First-principles data

## Ge (space group Fd-3m, No. 227), P_Ge at the 90° Shockley partial, Burgers vector 1/6⟨112⟩, line along ⟨110⟩, glide plane (111), core structure: glide set, with the single-period reconstruction, one defect per 16.1 Å of line
r2SCAN results
distance from P to its nearest atom (at the core, charge -1): 2.37 Å
Löwdin charge of P (at the core, charge -1): -0.06 e
distance of its best site from the core's centre (charge -1): 1.6 Å
excess Voronoi volume of its best site in the clean core (charge -1): -0.6 %

## OH-covered wurtzite ZnO(0001) with 5.6 bridging OH groups per nm², reaction O-ZnEt* + H2O2 → O-Zn(OEt)* + H2O (oxidant's insertion; following O-H* + ZnEt2 → O-ZnEt* + C2H6; the grafted Zn is bonded to one O and one OH of the surface), periodic surface cell, 1.08 nm²
r²SCAN+rVV10 results
remark: other bonds change too; the polar slab has an unscreened field; the saddle covers only a later part of the step
Bader charge of the reacting Zn atom at the transition state: 1.23 e
Bader charge of the reacting C atom at the transition state: 0.08 e
Bader charge of the reacting H atom at the transition state: 0.62 e

## tetragonal P42/nmc ZrO₂ with Sc and Mo substituting 12.5% and 6.25% of the cations, respectively, fully relaxed, single Zr₂₆Sc₄Mo₂O₆₄ SQS
PBEsol results
remark: not checked against measurements
mean optical permittivity: 5.66

## the reaction Al(CH3CH(CH2)CH3)3I* + ZrI3* → Al(CH3CH(CH2)CH3)2I* + Zr(CH3CH(CH2)CH3)I3* on Al-terminated D023-ZrAl3(110)
harmonic transition-state theory on rev-vdW-DF2 results
remark: this method missed its lab check on barriers; an adsorbate has partly split
log10 of the forward rate constant in s⁻¹ (200 °C, per site at unit coverages): -1.1
log10 of the forward rate constant in s⁻¹ (300 °C, per site at unit coverages): 1.0
log10 of the forward rate constant in s⁻¹ (400 °C, per site at unit coverages): 2.5

## amorphous InZnO_x (In/Zn = 5/1), In atom (bonded to 5 O; 2.94 Å from the defect) at interstitial H (charge -1; as a hydroxyl; nearest metals Zn at 2.5 Å, In at 2.7 Å, In at 2.9 Å, In at 2.9 Å and In at 3.1 Å)
LAK on r²SCAN geometries results
remark: such values missed their lab check, which had only other elements; a learned potential made the glass; it may ionize in a larger cell; metals trap two of the electrons, and in HSE06 such forms are almost never as stable as charge +1; includes a lasting rearrangement of the glass
quadrupole coupling C_Q of ¹¹⁵In: -213 MHz

## Ni (space group Fm-3m), B step (close-packed, with a triangular microfacet) on the (111) surface, unreconstructed, one layer high, from the vicinal (331) surface with terraces 5.0 Å wide
PBEsol results
remark: such dipoles came out smaller than the few measured ones
step dipole moment per period (positive if it lowers the work function): 0.156 D

## clean GaAs(110) surface, etch step (*As)2(*AsCl)GaCl → the surface without it + GaCl(g) (GaCl leaving; once the site has reacted with 1 Cl2), supercell cross-section 1.35 nm²
r²SCAN+rVV10 results
remark: a structure isn't fully relaxed; it's only for a move to another site; the saddle may be that of another motion
Ga-As distance at the transition state (a bond that the reaction breaks, shortest of 3): 3.00 Å
Ga-As distance at the transition state (a bond that the reaction breaks, longest of 3): 5.27 Å

## amorphous InZnO_x (In/Zn = 1/3), O atom (bonded to 3 In and 1 Zn; 3.96 Å from the defect) at interstitial H (charge +1; as a hydroxyl; nearest metals Zn at 2.3 Å, Zn at 2.4 Å, In at 2.7 Å, Zn at 2.9 Å and Zn at 3.2 Å)
r2SCAN results
remark: such values missed their lab check; a learned potential made the glass; includes a lasting rearrangement of the glass
quadrupole coupling C_Q of ¹⁷O: -2.50 MHz
field-gradient asymmetry η: 0.41

## hydroxylated (-111) surface of monoclinic HfO₂ with 2.3 terminal and 2.3 bridging OH groups per nm², N atom (in C8H20N2OTa; bonded to C and Ta, and to Hf of the surface) of the adsorbed product of the step O-Ta(NtBu)(NEt2)2* + H2O → O-Ta(NtBu)(NEt2)(OH)* + HNEt2 (earlier: Ta(NtBu)(NEt2)3 binds at O-H and loses NEt2 as HNEt2), θ = 0.76 nm⁻²
PBEsol ΔSCF on r²SCAN+rVV10 geometries results
remark: not checked against measurements; the product may have lower forms
core-level N 1s binding-energy shift (relative to N bonded to C and Ta in gaseous Ta(NtBu)(NEt2)3): -0.10 eV

## 4H-SiC with SiO₂ films on its polar faces, Si atom (bonded to 1 O at 1.64 Å, 2 C at 1.90 to 1.98 Å and 1 Si at 2.40 Å; 1.9 Å from the defect's centre; 0.6 Å into the 4H-SiC from the interface at the Si face (0001) of 4H-SiC) at a C vacancy (charge -2; 1.3 Å into the 4H-SiC from the interface at the Si face (0001) of 4H-SiC) in a stack
PBEsol ΔSCF on HSE06 geometries results
remark: atoms' shifts narrowly missed their lab check; one small model of the interface; the frozen core made Si's shifts 12% too large in test molecules
core-level Si 2p binding-energy shift (relative to the mean line inside the 4H-SiC without the defect): -1.22 eV
initial-state part of the Si 2p shift (relative to the mean line inside the 4H-SiC without the defect): -1.23 eV
final-state (screening) part of the Si 2p shift (relative to the mean line inside the 4H-SiC without the defect): 0.01 eV

## shorted metal-ferroelectric-metal structure of Pca2_1 Hf₀.₅Zr₀.₅O₂(001) with Mo(110) as top and bottom electrodes, 8 cation planes thick, ordered alloy, bcc Mo strained to fit the film, abrupt single-domain model, polarization counted from cubic fluorite, polarized from bottom to top, with one O moved from the film's outermost layer into the electrode at the top interface, one per 79 Å², neutral cell
r²SCAN+rVV10 results
remark: not checked against measurements
number of electrons that the defect gives the top electrode's own atoms (Bader): -0.22

## Nb diffusion along the Σ5 (310)[001] symmetric tilt grain boundary in fcc Rh
PBEsol results
remark: the same calculation in r2SCAN missed its lab check; may depend on the cell's width
activation energy including any defect formation (along [001]): 1.69 eV
activation energy in the easiest direction minus the bulk's: -2.34 eV
activation energy in the easiest direction minus the bulk's, plus the segregation energy: -2.56 eV